First-principles data

- Ba2Ca(BO3)2 in C2/m, No. 12, (001) surface plane: r2SCAN VBM depth below vacuum 4.2 eV
- NaSrHfSbO6 in F-43m, No. 216, (110) surface plane: r2SCAN VBM depth below vacuum 6.7 eV
- Ga4C3 in R-3m, (0001) surface: r2SCAN VBM depth below vacuum 3.5 eV
- Y3RuO7 (yttrium ruthenium oxide) in C2221, No. 20, (011) surface plane: r2SCAN VBM depth below vacuum 5.5 eV
- Ag2CdGeSe4 in Pna21, No. 33, (100) surface plane: r2SCAN VBM depth below vacuum 5.7 eV
- RbSnP (rubidium tin phosphide) in P63mc, No. 186, (21-30) surface plane: r²SCAN+rVV10 VBM depth below vacuum 2.9 eV
- BaNi2F6 in Pnma, (201) surface: r²SCAN+U VBM depth below vacuum 6.7 eV
- Rb3BiO3 (rubidium bismuth oxide) in P213, No. 198, (110) surface plane: r2SCAN VBM depth below vacuum 3.9 eV
- KZnAs (potassium zinc arsenide) in P-6m2, No. 187, (0001) surface plane: r²SCAN+rVV10 VBM depth below vacuum 1.0 eV
- indium monoselenide (InSe) in I4/mmm, No. 139, (211) surface plane: r2SCAN VBM depth below vacuum 5.2 eV
- Cd4O3Se in I-42m, No. 121, (102) surface plane: r2SCAN VBM depth below vacuum 5.8 eV
- GaGeSe in R-3m, (0001) surface: r²SCAN+rVV10 VBM depth below vacuum 5.2 eV
- strontium orthostannate (Sr2SnO4) in P42/ncm, No. 138, (001) surface plane: r2SCAN VBM depth below vacuum 4.4 eV
- Ho3CuGeS7 in P63, No. 173, (10-10) surface plane: r2SCAN (remark: 4f levels left out) VBM depth below vacuum 5.8 eV
- BeSiSb2 in I-42d, No. 122, (110) surface plane: r2SCAN VBM depth below vacuum 4.9 eV
- NiGe(BO3)2 in R-3, No. 148, (10-14) surface plane: r²SCAN+U VBM depth below vacuum 7.4 eV